DFT results

Crystal	Symmetry	System	Functional	Result
NaN₃(100) surface	C2/m	8.9 Å thick film	LDA	calculated smallest direct gap 4.212 eV
Cd₂Zn₂TeSe₃	Fmm2	-	PBE	calculated electronic band gap 0.60 eV
Li₂AgGe(110) surface	Fm3̄m	6.6 Å thick film	PBEsol	E_vac − EF 3.89 eV
Sn₃PbC₂Ge₂	R3m	-	PET-MAD-S 1.6 (machine-learned potential)	Voigt–Reuss–Hill shear modulus 15.81 GPa; E_Hill 42.48 GPa; single-crystal elastic constant C11 99.99 GPa; single-crystal elastic constant C12 44.61 GPa; single-crystal elastic constant C13 22.53 GPa; single-crystal elastic constant C33 54.62 GPa